Calculated properties

Task: estimate the binary-encounter-Bethe (BEB) theory on G0W0 levels//ωB97X-D3(BJ) result for gaseous CrO2(NH2)2 (name: diamidodioxochromium) (remark: not checked against measurements; a structure keeps a stray imaginary mode).
Answer: total electron-impact ionization cross section Q<sub>ion</sub>(10 eV) 0.0539 Å², total electron-impact ionization cross section Q<sub>ion</sub>(12 eV) 0.378 Å², total electron-impact ionization cross section Q<sub>ion</sub>(15 eV) 1.48 Å², total electron-impact ionization cross section Q<sub>ion</sub>(20 eV) 3.94 Å², total electron-impact ionization cross section Q<sub>ion</sub>(30 eV) 7.53 Å² and total electron-impact ionization cross section Q<sub>ion</sub>(50 eV) 10.9 Å²